Simulation summary

compound & space group & method & result \\
\hline
monoclinic SnU$_{2}$Rb$_{2}$Te$_{6}$ & C2/m, monoclinic & r2SCAN+rVV10 & CBM effective mass 3.10 m_e \\
monoclinic GdCs$_{3}$O$_{3}$ & C2/m, monoclinic & r2SCAN+rVV10 shifted to the HSE06 gap & energy at which direct absorption first reaches 1 per micrometre 3.90 eV; calculated onset–gap separation (E$_{onset}$ − E$_{gap}$) 0.38 eV; energy at which direct absorption first reaches 10 per micrometre 5.09 eV; direct optical absorption coefficient α at λ = 589 nm 0.00 per μm; ideal solar cell efficiency η (thickness L = 0.5 μm, direct absorption) 0.1 % \\